First-principles data

According to r2SCAN + SOC, CsKIBr in R3m has a valence-band spin splitting Δv of 0.00 meV and a SOC-induced conduction-band spin splitting of 0.00 meV.
According to r2SCAN + SOC, KCdClF2 in No. 123 has a valence-band spin splitting Δv of 0.00 meV, a valence-band spin-splitting constant of 0.00 eV Å, a SOC-induced conduction-band spin splitting of 0.00 meV and a spin-splitting parameter α of the conduction band of 0.00 eV Å.
According to r2SCAN + SOC, CuSH in No. 4 has a valence-band spin splitting Δv of 8 meV, a valence-band spin-splitting constant of 0.17 eV Å and a SOC-induced conduction-band spin splitting of 8 meV.
At the r2SCAN + SOC level, TlHgBr3 in No. 11 shows a valence-band spin splitting Δv of 0.00 meV, a valence-band spin-splitting constant of 0.00 eV Å, a SOC-induced conduction-band spin splitting of 0.00 meV and a spin-splitting parameter α of the conduction band of 0.00 eV Å.
At the r2SCAN + SOC level, SnAs4Se7 in No. 164 shows a valence-band spin splitting Δv of 0.00 meV, a valence-band spin-splitting constant of 0.00 eV Å, a SOC-induced conduction-band spin splitting of 0.00 meV and a spin-splitting parameter α of the conduction band of 0.00 eV Å.
According to r2SCAN + SOC, C6H18ClN3O7S in No. 159 has a valence-band spin splitting Δv of 6 meV, a valence-band spin-splitting constant of 0.05 eV Å and a SOC-induced conduction-band spin splitting of 0.00 meV.
According to r2SCAN + SOC, K2Tl2PtO6 in No. 12 has a valence-band spin splitting Δv of 0.00 meV, a valence-band spin-splitting constant of 0.00 eV Å, a SOC-induced conduction-band spin splitting of 0.00 meV and a spin-splitting parameter α of the conduction band of 0.00 eV Å.
According to r2SCAN + SOC, Ga2ZrF6 in No. 12 has a valence-band spin splitting Δv of 0.00 meV, a valence-band spin-splitting constant of 0.00 eV Å, a SOC-induced conduction-band spin splitting of 0.00 meV and a spin-splitting parameter α of the conduction band of 0.00 eV Å.
According to r2SCAN + SOC, Ca6AsP2Br3 in No. 12 has a valence-band spin splitting Δv of 0.00 meV, a valence-band spin-splitting constant of 0.00 eV Å, a SOC-induced conduction-band spin splitting of 0.00 meV and a spin-splitting parameter α of the conduction band of 0.00 eV Å.
At the r2SCAN + SOC level, Fr2TlYF6 in No. 225 shows a valence-band spin splitting Δv of 0.00 meV, a valence-band spin-splitting constant of 0.00 eV Å, a SOC-induced conduction-band spin splitting of 0.00 meV and a spin-splitting parameter α of the conduction band of 0.00 eV Å.
At the r2SCAN + SOC level, YZnPO in No. 166 shows a valence-band spin splitting Δv of 0.00 meV, a valence-band spin-splitting constant of 0.00 eV Å, a SOC-induced conduction-band spin splitting of 0.00 meV and a spin-splitting parameter α of the conduction band of 0.00 eV Å.
According to r2SCAN + SOC, Rb2NaRhCl6 in No. 164 has a valence-band spin splitting Δv of 0.00 meV, a valence-band spin-splitting constant of 0.00 eV Å, a SOC-induced conduction-band spin splitting of 0.00 meV and a spin-splitting parameter α of the conduction band of 0.00 eV Å.
According to r2SCAN + SOC, C13H9AlBCl6N in P-1 has a valence-band spin splitting Δv of 0.00 meV, a valence-band spin-splitting constant of 0.00 eV Å, a SOC-induced conduction-band spin splitting of 0.00 meV and a spin-splitting parameter α of the conduction band of 0.00 eV Å.
According to r2SCAN + SOC, Rb2NaVS4 in Fddd has a valence-band spin splitting Δv of 0.00 meV, a valence-band spin-splitting constant of 0.00 eV Å, a SOC-induced conduction-band spin splitting of 0.00 meV and a spin-splitting parameter α of the conduction band of 0.00 eV Å.
According to r2SCAN + SOC, CuP15 in No. 2 has a valence-band spin splitting Δv of 0.00 meV, a valence-band spin-splitting constant of 0.00 eV Å, a SOC-induced conduction-band spin splitting of 0.00 meV and a spin-splitting parameter α of the conduction band of 0.00 eV Å.
At the r2SCAN + SOC level, sodium pentafluoroantimonate(III) (Na2SbF5) in No. 19 shows a valence-band spin splitting Δv of 4 meV and a SOC-induced conduction-band spin splitting of 0.00 meV.
According to r2SCAN + SOC, NaBaClF2 in No. 99 has a valence-band spin splitting Δv of 0.00 meV, a SOC-induced conduction-band spin splitting of 0.00 meV and a spin-splitting parameter α of the conduction band of 0.06 eV Å.
According to r2SCAN + SOC, Rb6OBr4 in R-3c has a valence-band spin splitting Δv of 0.00 meV, a valence-band spin-splitting constant of 0.00 eV Å, a SOC-induced conduction-band spin splitting of 0.00 meV and a spin-splitting parameter α of the conduction band of 0.00 eV Å.
At the r2SCAN + SOC level, RbCaBiCl6 in No. 163 shows a valence-band spin splitting Δv of 0.00 meV, a valence-band spin-splitting constant of 0.00 eV Å, a SOC-induced conduction-band spin splitting of 0.00 meV and a spin-splitting parameter α of the conduction band of 0.00 eV Å.
At the r2SCAN + SOC level, SrSc2F8 in C2/m shows a valence-band spin splitting Δv of 0.00 meV, a valence-band spin-splitting constant of 0.00 eV Å, a SOC-induced conduction-band spin splitting of 0.00 meV and a spin-splitting parameter α of the conduction band of 0.00 eV Å.
According to r2SCAN + SOC, cadmium selenate (CdSeO4) in No. 31 has a valence-band spin splitting Δv of 0.00 meV and a SOC-induced conduction-band spin splitting of 0.00 meV.
According to r2SCAN + SOC, Li2PtH4 in No. 139 has a valence-band spin splitting Δv of 0.00 meV, a valence-band spin-splitting constant of 0.00 eV Å, a SOC-induced conduction-band spin splitting of 0.00 meV and a spin-splitting parameter α of the conduction band of 0.00 eV Å.
At the r2SCAN + SOC level, layered LiCoO2 in R-3m shows a valence-band spin splitting Δv of 0.00 meV, a valence-band spin-splitting constant of 0.00 eV Å, a SOC-induced conduction-band spin splitting of 0.00 meV and a spin-splitting parameter α of the conduction band of 0.00 eV Å.
At the r2SCAN + SOC level, ordered W0.75Mo0.25S2 in No. 187 shows a valence-band spin splitting Δv of 0.00 meV and a SOC-induced conduction-band spin splitting of 3 meV.
According to r2SCAN + SOC, Na3Ba3AsP2 in No. 189 has a valence-band spin splitting Δv of 0.00 meV and a SOC-induced conduction-band spin splitting of 0.00 meV.
At the r2SCAN + SOC level, Sr8N4S in No. 216 shows a valence-band spin splitting Δv of 0.00 meV and a SOC-induced conduction-band spin splitting of 0.00 meV.
According to r2SCAN + SOC, C4H4N8 in No. 14 has a valence-band spin splitting Δv of 0.00 meV, a valence-band spin-splitting constant of 0.00 eV Å, a SOC-induced conduction-band spin splitting of 0.00 meV and a spin-splitting parameter α of the conduction band of 0.00 eV Å.
According to r2SCAN + SOC, BaVO3Cl in No. 62 has a valence-band spin splitting Δv of 0.00 meV, a valence-band spin-splitting constant of 0.00 eV Å, a SOC-induced conduction-band spin splitting of 0.00 meV and a spin-splitting parameter α of the conduction band of 0.00 eV Å.
According to r2SCAN + SOC, La2Th5O13 in No. 160 has a valence-band spin splitting Δv of 32 meV, a SOC-induced conduction-band spin splitting of 0.00 meV and a spin-splitting parameter α of the conduction band of 0.06 eV Å.
At the r2SCAN + SOC level, C4H5O3F3 in No. 5 shows a valence-band spin splitting Δv of 0.00 meV and a SOC-induced conduction-band spin splitting of 0.00 meV.
According to r2SCAN + SOC, C7H5Cl2NO in No. 9 has a valence-band spin splitting Δv of 0.00 meV and a SOC-induced conduction-band spin splitting of 0.00 meV.
According to r2SCAN + SOC, ordered Mg0.5Cd0.5Te in No. 160 has a valence-band spin splitting Δv of 0.00 meV, a SOC-induced conduction-band spin splitting of 2 meV and a spin-splitting parameter α of the conduction band of 0.22 eV Å.